Computed values

NaV2O4 (space group C2/c) by B3LYP -> unit-cell edge length a 11.926 Å, b 5.847 Å, unit-cell edge length c 5.124 Å, β angle 108.39 °